Computed values

We ran PBE+D3(BJ) on monoclinic InSe (C2/m, monoclinic) ((001) in-plane biaxial strain of +3.6%, no out-of-plane cell relaxation) and found that its mean electron effective mass is 0.20 electron masses. In experiments on unstrained InSe (phase not stated), the electron mass is 0.143 m_e.
We ran rev-vdW-DF2 on Sr₂BiTaO₆ (Pmm2, orthorhombic) (remark: doubtful) and found that its mean electron effective mass is 3.00 electron masses.
When ordered Ge₀.₇₅Si₀.₂₅O₂ (Cmmm, orthorhombic) ((100) in-plane biaxial strain of +1.5%, no out-of-plane cell relaxation) is calculated with AM05, the mean electron effective mass is 0.22 electron masses.
When Cu3In2AlO6 (C2/m) (+4.5% uniaxial strain along [001], other dimensions held) is calculated with PBEsol+D3, the mean electron effective mass is 0.44 electron masses.
When Pb₂SbTaO₆ (Amm2, orthorhombic) is calculated with DFT (PBE), the mean electron effective mass is 0.61 electron masses.
We ran DFT (PBEsol) on rutile SnO₂ (biaxially strained by +1% in the (001) plane) and found that its mean electron effective mass is 0.16 electron masses. Measurements on unstrained SnO2 (P42/mnm) find an electron mass of 0.3 m_e (density-of-states).
When TaNb2AsO10 (Pm) (-3% uniaxial strain along [010]) is calculated with DFT (r2SCAN), the mean electron effective mass is 0.77 electron masses.
When ordered InSe₀.₇₅S₀.₂₅ (P3m1, trigonal) is calculated with rev-vdW-DF2 (remark: doubtful: the gap is so narrow that the bands may be inverted), the mean electron effective mass is 0.06 electron masses.
We ran WC on ScInN2 (P4/mmm) and found that its mean electron effective mass is 0.10 electron masses.
We ran r2SCAN+D3(BJ) on Ba₂PbO₄ (Pbam, orthorhombic) (lattice fixed to that of Sr₂PbO₄) and found that its mean electron effective mass is 0.48 electron masses.
We ran DFT (PBE) on vaterite CaCO₃ (Ama2 model) (remark: doubtful) and found that its mean electron effective mass is 2.04 electron masses.
When Cu₂AlGaO₄ (Imm2, orthorhombic) (biaxially strained by +0.5% in the (001) plane) is calculated with DFT (PBEsol), the mean electron effective mass is 0.54 electron masses.
We ran optB88-vdW on Ga2InP3 (P3m1) and found that its mean electron effective mass is 0.08 electron masses.
When Li₂CO₃ (P6₃/mmc, hexagonal) is calculated with DFT (r2SCAN), the mean electron effective mass is 0.99 electron masses.
When Ba₂BiTaO₆ (Pmm2, orthorhombic) is calculated with DFT (PBEsol), the mean electron effective mass is 1.21 electron masses.
We ran mBJ on In₃ScO₆ (R3, rhombohedral) (lattice fixed to that of In₃GaO₆) and found that its mean electron effective mass is 0.38 electron masses.
When SnSiO4 (Pmmm) (at 5 GPa) is calculated with PBE+D3(BJ), the mean electron effective mass is 0.25 electron masses.
When ScGe₂NbO₆ (Amm2, orthorhombic) is calculated with DFT (PBE), the mean electron effective mass is 1.10 electron masses.
When ordered ZnS₀.₆₂₅Se₀.₃₇₅ (P3m1, trigonal) is calculated with DFT (PBEsol), the mean electron effective mass is 0.14 electron masses.
When MgZnO2 (Pmn21) is calculated with DFT (PBE), the mean electron effective mass is 0.28 electron masses.
When ordered GaP₀.₅As₀.₅ (P3m1, trigonal) ((0001) in-plane biaxial strain of +4.5%, no out-of-plane cell relaxation) is calculated with GLLB-SC, the mean electron effective mass is 0.05 electron masses.
We ran PBE+D3(BJ) on SnMgO₂ (P4mm, tetragonal) (at 3 GPa) and found that its mean electron effective mass is 0.45 electron masses.
When PbHgSe2 (R3m) is calculated with DFT (LDA) (remark: doubtful), the mean electron effective mass is 0.29 electron masses.
We ran LDA (VWN) on MgLa2O4 (I4/mmm) (+1.6% biaxial strain in the (001) plane) and found that its mean electron effective mass is 0.58 electron masses.
When Janus SnSSe (P3m1, trigonal) is calculated with r2SCAN+D3(BJ)-ATM, the mean electron effective mass is 0.38 electron masses.
When Zr₂SiGeO₈ (Pmmm, orthorhombic) (biaxially strained by -1.5% in the (010) plane) is calculated with DFT (PBEsol), the mean electron effective mass is 0.51 electron masses.
We ran DFT (PBE) on Sr₂HfTiO₆ (Pmm2, orthorhombic) (+2% [010] uniaxial strain, lateral dimensions fixed) and found that its mean electron effective mass is 1.83 electron masses.
When LaYNb₂O₈ (C2, monoclinic) ([001], [010] shear strain component = +1.12%) is calculated with optB88-vdW (remark: doubtful), the mean electron effective mass is 1.41 electron masses.
We ran GFN1-xTB (tight binding) on 10H-SiC (P3m1, trigonal) (+1.2% [1-100] uniaxial strain) and found that its mean electron effective mass is 0.61 electron masses. In experiments on unstrained SiC (α, wurtzite, P63mc), the electron mass is 0.6 m_e.
When Sn₂HfZrO₆ (Fm-3m, cubic) is calculated with DFT (PBEsol), the mean electron effective mass is 0.24 electron masses.
We ran DFT (PBEsol) on CsLuTi₂O₆ (Amm2, orthorhombic) (at 1.5 GPa) and found that its mean electron effective mass is 1.78 electron masses.
When GeBi₂Sb₂S₇ (P3m1, trigonal) is calculated with DFT (LDA), the mean electron effective mass is 0.20 electron masses.